ordered In0.5Al0.125Ga0.375P0.75As0.25 (space group Pm, #6) was studied in DFT (PBE), where its heat of formation equals -0.30 eV per atom.
Within DFT (PBEsol), LiYAlSi2 (space group Imm2) (remark: doubtful: it includes the strain energy of another functional's geometry) is found to have a heat of formation of -0.39 eV per atom.
ordered In0.5Ga0.5Bi (space group P-4m2, #115) was studied in DFT-LDA, where its heat of formation equals 0.04 eV per atom.
In2Ga2SSe3 (space group Cm) was studied in PET-OMat-S+D3(BJ) (machine-learned potential), where its heat of formation equals -0.54 eV per atom.
Ga4Te3SSe2 (space group P1) was studied in MACE-MPA-0 (machine-learned potential), where its heat of formation equals -0.47 eV per atom.
Si5C3Ge2 (space group Cm) was studied in PBE+D3(BJ) (remark: doubtful: it includes the strain energy of another functional's geometry), where its heat of formation equals 0.16 eV per atom.
Within PET-OMat-S (machine-learned potential), Ag3H4LiPt2 (space group C2, #5) is found to have a heat of formation of -0.06 eV per atom.
Pb3Si3Sn2 (space group Pm, #6) was studied in SevenNet-l3i5 (machine-learned potential), where its heat of formation equals 0.34 eV per atom.